First-principles data

1. bare (100) face of TiN, reaction [CH3S]* + Mo(CO)6 → [CH3S]Mo(CO)5* + CO at a full inhibitor layer of methanethiol (bound by MeSH → CH3S* + ½ H2; 6.2 per nm²), less one molecule per cell,, 1.78 nm² surface unit cell: r2SCAN+rVV10 (remark: not checked against measurements) transition-state level, with the zero of energy at the separated reactants 1.07 eV, Ea from the adsorbed state 1.46 eV, ΔE, separated reactants → adsorbed products 0.64 eV, reaction energy to the fully separated products, referenced to the separated reactants 0.65 eV
2. amorphous HfO₂ surface with an OH density of 6.7 nm⁻², reaction O-H* + Hf(MeCp)2Me2 → O-Hf(MeCp)2Me* + CH4 (Hf(MeCp)2Me2 = dimethylbis(methylcyclopentadienyl)hafnium) at a full inhibitor layer of acetylacetone (enol) (bound by Hacac + OH* → C5H7O2* + H2O; 3.3 per nm²), less one molecule per cell,, 1.19 nm² surface unit cell: optB88-vdW//r2SCAN+rVV10 (remark: not checked against measurements; a surface atom is drawn up, over an unknown barrier; an unconfirmed saddle; one patch of a glass that a learned potential made) transition-state level, with the zero of energy at the separated reactants 0.72 eV, Ea from the adsorbed state 1.67 eV, transition-state destabilization by the inhibitor (positive if raised), inhibited minus uninhibited surface at their respective best sites 1.31 eV
3. clean (110) facet of W, reaction HfI4 → HfI3* + I* at a full inhibitor layer of aniline (bound by aniline → C6H6N* + ½ H2; 2.7 per nm²), less one molecule per cell,, 1.48 nm² surface unit cell: r2SCAN+rVV10 (remark: not checked against measurements) transition-state level, with the zero of energy at the separated reactants -2.05 eV, Ea from the adsorbed state 0.70 eV, transition-state destabilization by the inhibitor (positive if raised), inhibited minus uninhibited surface at their respective best sites 3.14 eV
4. clean (110) facet of Mo, reaction HfCp2Me2 → Hf(C5H5)2Me* + Me* (HfCp2Me2 = bis(cyclopentadienyl)dimethylhafnium), 1.12 nm² surface unit cell: RPBE//r2SCAN+rVV10 (remark: r2SCAN+rVV10 missed its lab check on barriers; a higher saddle may lie on the way; a lower path may exist; other bonds change too) transition-state level, with the zero of energy at the separated reactants 0.73 eV, highest energy barrier from a minimum lying on the path itself 0.22 eV
5. Ru(0001), with a quarter layer of O in hcp hollows (2×2), reaction Ru(EtCp)2 → C14H17Ru* + H* (by C-H scission, with the H going to the surface's O; Ru(EtCp)2 = bis(ethylcyclopentadienyl)ruthenium) at a full inhibitor layer of butanethiol (bound by BuSH → C4H9S* + ½ H2; 5.7 per nm²), 1.76 nm² cell: r2SCAN+rVV10 (remark: not checked against measurements; from a constrained structure, not a true saddle; the inhibitors move aside, over an unknown barrier) transition-state level, with the zero of energy at the separated reactants 4.35 eV, Ea from the adsorbed state 4.90 eV, transition-state destabilization by the inhibitor (positive if raised), inhibited minus uninhibited surface at their respective best sites 5.16 eV
6. amorphous Ta2O5 with 4.7 OH per nm², reaction [C4H9S]* + MoCl5 → Cl* + [C4H9S]MoCl4 at a full inhibitor layer of butanethiol (bound by BuSH + OH* → C4H9S* + H2O; 3.1 per nm²), less one molecule per cell,, 1.27 nm² cell: HSE06-D3(BJ)//r2SCAN+rVV10 (remark: not checked against measurements; one patch of a glass that a learned potential made; the slab has a lower form) transition-state level, with the zero of energy at the separated reactants -1.61 eV, Ea from the adsorbed state 0.00 eV, ΔE, separated reactants → adsorbed products -1.71 eV, reaction energy to the fully separated products, referenced to the separated reactants -0.57 eV
7. a-MoO₃ surface (4.1 OH nm⁻²) representing the native oxide of molybdenum, reaction [C2H5O]* + MoO2Cl2 → Cl* + [C2H5O]MoO2Cl at a full inhibitor layer of ethanol (bound by EtOH + OH* → C2H5O* + H2O; 3.4 per nm²), less one molecule per cell,, 1.46 nm² surface unit cell: optB88-vdW//r2SCAN+rVV10 (remark: not checked against measurements; from a constrained structure, not a true saddle; one patch of a glass that a learned potential made; the constraint may raise the top; the products lie above the transition state) transition-state level, with the zero of energy at the separated reactants -0.44 eV
8. clean (111) facet of Cu, reaction Ru(C6H6)(chd) → C12H13Ru* + H* (by C-H scission; Ru(C6H6)(chd) = (benzene)(1,3-cyclohexadiene)ruthenium) at a full inhibitor layer of aniline (bound by aniline → C6H6N* + ½ H2; 5.4 per nm²), less one molecule per cell,, 1.48 nm² surface unit cell: optB88-vdW//r2SCAN+rVV10 (remark: not checked against measurements; a higher saddle may lie on the way; an unconfirmed saddle) transition-state level, with the zero of energy at the separated reactants 2.77 eV, Ea from the adsorbed state 3.60 eV, transition-state destabilization by the inhibitor (positive if raised), inhibited minus uninhibited surface at their respective best sites 2.54 eV
9. clean (0001) facet of Co, reaction [C4H9O3P]H* + MoO2Cl2 → [C4H9O3P]MoOCl2(OH)* at a full inhibitor layer of butylphosphonic acid (bound by BuPO3H2 → PC4H10O3* + ½ H2; 5.4 per nm²), less one molecule per cell,, 1.47 nm² surface unit cell: optB88-vdW//r2SCAN+rVV10 (remark: not checked against measurements; the top may be a constrained point on the way into the layer) transition-state level, with the zero of energy at the separated reactants -0.07 eV
10. methylated a-SiO₂ (SiOCH model) with 2.8 Si-CH₃ and 1.4 OH per nm², reaction O-H* + Ru(acac)2(CO)2 → O-Ru(acac)(CO)2* + Hacac (Ru(acac)2(CO)2 = bis(acetylacetonato)dicarbonylruthenium) at a full inhibitor layer of (dimethylamino)trimethylsilane (bound by SiMe3(NMe2) + H* → SiC3H9* + C2H7N; 0.7 per nm²), 1.45 nm² surface unit cell: HSE06-D3(BJ)//r2SCAN+rVV10 (remark: not checked against measurements; from a constrained structure, not a true saddle; one patch of a glass that a learned potential made; the slab may have a lower form; the top may be a constrained point on the way into the layer) transition-state level, with the zero of energy at the separated reactants 0.68 eV, transition-state destabilization by the inhibitor (positive if raised), inhibited minus uninhibited surface at their respective best sites 0.62 eV
11. amorphous Al₂O₃ surface with an OH density of 7.2 nm⁻², reaction [C6H6N]* + WOCl4 → Cl* + [C6H6N]WOCl3 at a full inhibitor layer of aniline (bound by aniline + OH* → C6H6N* + H2O; 4.5 per nm²), 1.11 nm² surface unit cell: optB88-vdW//r2SCAN+rVV10 (remark: not checked against measurements; from a constrained structure, not a true saddle; one patch of a glass that a learned potential made; the constraint may raise the top; the slab has a lower form) transition-state level, with the zero of energy at the separated reactants 1.75 eV, Ea from the adsorbed state 2.43 eV
12. amorphous Si₃N₄ film surface with NH₂ and NH site densities of 4.3 and 4.3 nm⁻², respectively, reaction N-H* + MoCl5 → N-MoCl4* + HCl at a full inhibitor layer of phenol (bound by phenol → C6H5O* + H*; 1.7 per nm²), less one molecule per cell,, 1.16 nm² surface unit cell: rev-vdW-DF2//r2SCAN+rVV10 (remark: not checked against measurements; its edge-sharing tetrahedra may be unusually reactive; one patch of a glass that a learned potential made; the slab has a lower form) transition-state level, with the zero of energy at the separated reactants -0.81 eV, transition-state destabilization by the inhibitor (positive if raised), inhibited minus uninhibited surface at their respective best sites 0.03 eV, ΔE, separated reactants → adsorbed products -1.09 eV, reaction energy to the fully separated products, referenced to the separated reactants -0.82 eV